Computed values

With PBEsol, we obtain for the (110) facet of face-centered cubic thorium (t_film = 5.3 Å) a theoretical band gap of 0.00 eV. Experimentally, bulk Th (Fm-3m) has a band gap of 0 eV (a metal, no gap).

Calculations on the (11-20) facet of ordered Ga0.5In0.5Sb [P3m1] (t_film = 6.6 Å) with PBE yield a theoretical band gap of 0.48 eV. In the lab, bulk Ga0.5In0.5Sb (alloy, F-43m) shows a band gap of 0.34 eV.

Calculations on a freestanding sheet of Ge2Sc2S5 [P-3m1] (thickness 1 layer) with PBE yield a theoretical band gap of 1.02 eV.

Calculations on ordered Mg0.8Cd0.2O [Immm] with HSE06 yield a theoretical band gap of 3.91 eV.